1. NaCrSnSe4 [Pm]: r2SCAN+rVV10 E_form -0.82 eV/atom
2. rhombohedral K3Na3CoF8 [R-3m, #166]: r2SCAN+U E_form -2.82 eV/atom
3. WRuZn [P4/nmm]: r²SCAN E_form -0.07 eV/atom
4. tetragonal TiNb2Pd [P4mm, #99]: r²SCAN E_form -0.22 eV/atom
5. tetragonal CaCu9Al4 [I4/mcm, #140]: r²SCAN E_form -0.25 eV/atom
6. Ca2CuAuP2 [P-6m2]: r²SCAN E_form -0.98 eV/atom
7. orthorhombic Co5RhIr6 [Immm, #71]: r²SCAN E_form 0.06 eV/atom
8. Ti2NbSn [Cmcm]: r²SCAN E_form -0.36 eV/atom
9. rhombohedral K2BaSrI6 [R3, #146]: r2SCAN+rVV10 E_form -1.84 eV/atom
10. monoclinic CH7N3O4S [P21/c, #14]: r2SCAN+rVV10 E_form -0.79 eV/atom
11. trigonal YZr3Al8 [P3m1, #156]: r²SCAN E_form -0.58 eV/atom
12. Cs2PuCl6 [P-3m1]: r2SCAN+U E_form -2.26 eV/atom [observed: formation enthalpy = -1982 kJ/mol (single crystal, 298.15 K)]